Calculated properties

hybrid DFT (HSE06) gives Si2Se [Cmcm] an average electron effective mass of 0.32 mₑ.

DFT (r2SCAN) predicts that pyrite-type ZnSe2 [Pa-3] has an average electron effective mass of 0.49 mₑ.

r²SCAN+rVV10 gives LiTlNbCl6 [P-31c] an average electron effective mass of 1.90 mₑ.

r²SCAN+U+rVV10 gives AgFe2Cl6 [C2] an average electron effective mass of 36.00 mₑ.

r²SCAN+U predicts that Sr2FeWO6 (strontium iron tungstate) [P-1] has an average electron effective mass of 2.10 mₑ.

r²SCAN+rVV10 predicts that KSc5Se8 [C2/m] has an average electron effective mass of 1.10 mₑ.

DFT (r2SCAN) predicts that NaGaH3BP2O10 [C2/c] has an average electron effective mass of 0.52 mₑ.

r²SCAN+U gives MnTi3V2(PO4)6 [R3] an average electron effective mass of 14.00 mₑ.

r²SCAN+rVV10 predicts that Cs6Cl5F [C2/m] has an average electron effective mass of 0.42 mₑ.

r²SCAN+U gives Gd3Fe4CmO12 [Pm] an average electron effective mass of 6.20 mₑ.

r²SCAN+rVV10 gives SnSbS2Cl [P2_1/m] an average electron effective mass of 0.31 mₑ.

r²SCAN+rVV10 gives CsKGa2Br8 [R-3] an average electron effective mass of 0.56 mₑ.